Computed values

crystal & case & method & remark & peak cross-section of the O K-edge absorption (1st of 4 peaks) [Mb] & peak cross-section of the O K-edge absorption (2nd of 4 peaks) [Mb] & peak cross-section of the O K-edge absorption (3rd of 4 peaks) [Mb] & peak cross-section of the O K-edge absorption (4th of 4 peaks) [Mb] \\
\hline
amorphous InGaZnO$_4$ (a-InGaZnO$_4$) & O atom (neighbours Zn at 1.96 Å (which has 4 O), In at 2.10 Å (6 O), In at 2.11 Å (6 O), Zn at 2.25 Å (5 O)), defect-free quenched configuration #8, spectral broadening 1 eV, measured ZnO peak used as the energy calibration standard & LAK with a full core hole on r2SCAN geometries & not checked against measurements; a learned potential made the glass & 0.98 & 0.68 & 0.62 & 0.44 \\